DFT results

hexagonal tripotassium bismuthide(0001) surface (P6₃/mmc), 16.3 Å thick film; HISS+SOC; calculated Eg (direct): 0.284 eV
ZrPd₆Bi (P4/mmm), Pb_Bi center, 1 out of 4; DFT-r2SCAN; substitution energy: -0.51 eV
Sc₃Pd₂In₃ (P6̄2m), V_Pd⁰ center, supercell size: 24 atoms; DFT-r2SCAN; average outward displacement of the defect's nearest neighbors: -0.022 Å; maximum atomic displacement in the host lattice: 0.115 Å
VAl₄O₇ (Cmcm); DFT-HSE06; calculated maximum gap around the Fermi energy: 2.263 eV; calculated gap between the highest occupied and lowest unoccupied levels: 2.263 eV; maximum site-projected spin moment: 2.422 Bohr magnetons
HfTa₂SiGe (Pmc2₁); PET-MAD-S 1.6 (machine-learned potential); transverse sound velocity vt of the polycrystalline aggregate: 2.768 km s⁻¹; θD^el: 358.1 K
GeSi₁₂C₃ (Cm), Al_C center (site 1 of 3), 1 out of 6; HISS+SOC; DOS near EF (about ±0.4 eV): 0.076 states/eV per atom
NbW4S10 (Cm), neutral S vacancy (site 3 of 10), 30-atom cell; DFT (LDA); DOS near EF (about ±0.4 eV): 0.283 states/eV per atom
gallium(II) oxide (GaO) (Immm), (010)-oriented surface, 4.0 Å thick film; r2SCAN+D3(BJ); ionisation energy: 5.86 eV
UCuAs2 (P4/nmm); DFT-PBEsol; DOS near EF (about ±0.2 eV): 1.647 states/eV per atom; spin polarization around the Fermi energy: 81.00 %; maximum site-projected spin moment: 1.835 Bohr magnetons
LaNbMnGe₂ (I4̄m2); PET-OMat-S (machine-learned potential) (remark: without LO-TO splitting); highest Γ-point phonon frequency: 239 1/cm
CaAuGa (Imm2); DFT-PBEsol; formation enthalpy: -0.73 eV atom⁻¹
Nb₂MoCrN₄ (Pm); r2SCAN+rVV10; DOS near EF (about ±0.4 eV): 0.279 states/eV per atom; maximum site-projected spin moment: 2.380 Bohr magnetons